Calculated properties

| compound | space group | method | longitudinal sound velocity vl (polycrystalline) [km s⁻¹] | transverse elastic wave velocity in the polycrystal [km s⁻¹] | Debye characteristic temperature from elastic data [K] |
|---|---|---|---|---|---|
| TaWNb8 | P-1 | GGA-PBEsol | 4.863 | 1.985 | 258.6 |